Compound & Symmetry & Functional & Volume [Å³ per atom] \\
\hline
ordered Hg₀.₇₅Zn₀.₂₅Se & I-42m & Stillinger-Weber (force field) & 26.7 \\
AlLaNiPt & R3m & DFT-LDA & 18.8 \\